Computed values

PBEsol predicts that the point defect Al(Hf)^0 (next to 1 C and 1 N) in Al2Hf6CN (C2/m, no. 12) (30-atom host supercell) has a mean density of states in a window of roughly ±0.4 eV centred on EF of 0.534 states/eV per atom.
PBE predicts that hexagonal Laves phase MoBe2 has a mean density of states in a window of roughly ±0.4 eV centred on EF of 0.296 states/eV per atom.
PBEsol gives Ni substituting for Mn in MnTe (P63/mmc) (1 in 18) a mean density of states in a window of roughly ±0.4 eV centred on EF of 0.479 states/eV per atom, a spin polarization around the Fermi energy of 6.08 %, a total magnetization of the cell of 3.801 Bohr magnetons and a maximum spin magnetic moment on a single atom of 3.776 Bohr magnetons.
r²SCAN gives TiTa2Al9 (C2/m) a mean density of states in a window of roughly ±0.4 eV centred on EF of 0.249 states/eV per atom.
WC gives Sn2AuSb2 (P-1, no. 2) a mean density of states in a window of roughly ±0.4 eV centred on EF of 0.412 states/eV per atom.
r²SCAN gives the point defect V(O)^0 (3-fold site) in MnInO3 (P63/mmc, no. 194) (30-atom host supercell) (remark: not the ground state) a mean density of states in a window of roughly ±0.4 eV centred on EF of 0.123 states/eV per atom, a spin polarization around the Fermi energy of 77.57 %, a total magnetization of the cell of 24 Bohr magnetons and a maximum spin magnetic moment on a single atom of 3.788 Bohr magnetons.
r²SCAN predicts that the point defect Hf(i)^0 in ordered Zr0.5Hf0.5TaN (P4mm, no. 99) (24-atom host supercell) has a mean density of states in a window of roughly ±0.4 eV centred on EF of 0.568 states/eV per atom.
PBE gives TiZr2N3 (I4/mmm, no. 139) a mean density of states in a window of roughly ±0.4 eV centred on EF of 0.396 states/eV per atom.
LDA predicts that ordered Ga0.75Al0.25As0.5Sb0.5 (P3m1, no. 156) has a mean density of states in a window of roughly ±0.4 eV centred on EF of 0.047 states/eV per atom.
revPBE+D3(BJ) gives Ga3AlN2As2 (Cmm2) (remark: doubtful) a mean density of states in a window of roughly ±0.4 eV centred on EF of 0.107 states/eV per atom.
optB88-vdW gives Sb substituting for Sn in SnGe (F-43m) (1 in 16) (remark: doubtful) a mean density of states in a window of roughly ±0.4 eV centred on EF of 0.128 states/eV per atom.
PBEsol predicts that the point defect Li(i)^0 in Ta2Si3C5 (R3m, no. 160) (40-atom host supercell) has a mean density of states in a window of roughly ±0.4 eV centred on EF of 0.273 states/eV per atom.